{"formula": "ZnO-Ga2O3-MgO glass (20.5 mol% MgO and 13.6 mol% Ga2O3, balance ZnO)", "xc": "r2SCAN with HSE06's shift", "remark": "a learned potential made the glass", "refractive index at 633 nm": 1.946}
{"formula": "SnO2-MgO-SiO2 glass (25 mol% MgO and 9 mol% SiO2, balance SnO2)", "xc": "r2SCAN+rVV10", "remark": "a learned potential made the glass", "density [g/cm³]": 5.572, "Young's modulus [GPa]": 117, "mean coordination of the cations": 5.47, "mean bond length [Å]": 2.033, "formation energy [eV/atom]": -2.09}
{"formula": "SnO2-In2O3-WO3-ZnO glass (20 mol% WO3, 11.1 mol% In2O3 and 11.1 mol% ZnO, balance SnO2)", "xc": "r2SCAN with HSE06's shift", "remark": "a learned potential made the glass", "calculated Tauc gap [eV]": 3.24, "refractive index at 633 nm": 2.030}
{"formula": "glassy Co37Fe30P22Nb11", "xc": "r2SCAN", "remark": "a learned potential made the glass", "density [g/cm³]": 7.682, "mean coordination": 12.0, "mean bond length [Å]": 2.568, "formation energy [eV/atom]": -0.207}
{"formula": "N53Si42O5 glass (2.909 g/cc)", "xc": "r2SCAN with HSE06's shift", "remark": "a learned potential made the glass; this method failed a lab check: refractive index", "refractive index at 633 nm": 2.007}
{"formula": "Se41As39Sb20 glass", "xc": "r2SCAN+D3", "remark": "a learned potential made the glass", "formation energy [eV/atom]": -0.0274}
{"formula": "Hf0.69Al0.17Y0.14O0.74N0.74 glass", "xc": "r2SCAN+rVV10", "remark": "a learned potential made the glass", "density [g/cm³]": 8.429, "Young's modulus [GPa]": 163, "mean coordination of the cations": 5.58, "mean bond length [Å]": 2.135, "formation energy [eV/atom]": -2.64}
{"formula": "amorphous Sc50Y50 oxide", "xc": "r2SCAN with HSE06's shift", "remark": "a learned potential made the glass", "calculated Tauc gap [eV]": 5.39, "refractive index at 633 nm": 2.034}